CZr in Fm3̄m, #225, tantalum impurity atoms dissolved, rich limits set by the pure elements or spontaneous vacancies, ignoring other compounds
functional: PBEsol on r2SCAN geometries
remark: the same calculation in r2SCAN missed its lab check; this route is in doubt
equilibrium activation energy of diffusion by Zr vacancies, from its most stable site (Zr-rich): 12.83 eV
equilibrium activation energy of diffusion by Zr vacancies, from its most stable site (C-rich): 11.86 eV

NZr in Fm3̄m, #225, cadmium impurity atoms dissolved, rich limits set by the pure elements or spontaneous vacancies, ignoring other compounds
functional: PBEsol on r2SCAN geometries
remark: the same calculation in r2SCAN missed its lab check
equilibrium activation energy of diffusion by Zr vacancies, from its most stable site (Zr-rich): 7.01 eV
equilibrium activation energy of diffusion by N vacancies, from its most stable site (Zr-rich): 4.94 eV
equilibrium activation energy of diffusion by Zr vacancies, from its most stable site (N-rich): 4.04 eV
equilibrium activation energy of diffusion by N vacancies, from its most stable site (N-rich): 13.86 eV

B₂Zr in P6/mmm, #191, gallium impurity atoms dissolved, rich limits set by the pure elements or spontaneous vacancies, ignoring other compounds
functional: r2SCAN meta-GGA
remark: this method missed its lab check; may not be converged with the cell's size; this route is in doubt
equilibrium activation energy of diffusion by Zr vacancies, from its most stable site (Zr-rich): 13.53 eV
equilibrium activation energy of diffusion by Zr vacancies, from its most stable site (B-rich): 6.24 eV